formula & symmetry & system & functional & remark & result \\
\hline
reaction MoI4(g) + NH3(g) → MoN(s) + 3/2 H2(g) + 2 I2(g) & - & - & r2SCAN+rVV10//rev-vdW-DF2 & this method missed its lab check, putting depositions too far uphill & ΔE_rxn (electronic) 1.37 eV; free energy change of the reaction at 200 °C, 1 bar of each gas 0.45 eV; free energy change of the reaction at 300 °C, 1 bar of each gas 0.33 eV; free energy change of the reaction at 400 °C, 1 bar of each gas 0.21 eV \\
the reaction TiF4* → TiF3* + F* on Si-terminated C54-TiSi2(111) precovered with 5.9 I per nm² & - & 1.36 nm² cell & r2SCAN+rVV10//rev-vdW-DF2 & the same calculation in rev-vdW-DF2 missed its lab check on clean surfaces' barriers; the layer has a lower arrangement that the search missed; the surface itself rearranges; a lower path, on which other bonds change too, may exist; DFT didn't follow the whole path & activation energy from the adsorbed reactant 1.67 eV; transition-state energy referenced to the vapour-phase reactant 1.37 eV; ΔE_TS relative to the clean surface (gas-phase reference for both) 1.49 eV \\
tetragonal ordered Ga0.5Al0.5Sb & P-4m2 & fluorine interstitial defect, ordered structure, atoms exchanged with the bulk elements & rev-vdW-DF2 with HSE06 band edges & a lower state may be missing; not checked against measurements & defect formation energy at mid-gap -3.25 eV; energetically most favorable charge state, Fermi level halfway between VBM and CBM -1 e \\
the aqueous cleavage of the Si-Sb bond of Si(OH)3-SbH2 (a cluster model of antimony-doped silicon) by HF2⁻ & - & 3 further explicit waters, etchant at 1 mol/L, associative path & ωB97M-V/C-PCM//B3LYP-D4 & this method missed its lab check & Gibbs energy of activation at 25 °C taken as the largest increase from the reactants or any preceding minimum 51.0 kJ mol⁻¹; log10(k_Eyring/s⁻¹) per bond at 25 °C with 1 mol/L etchant 3.9 \\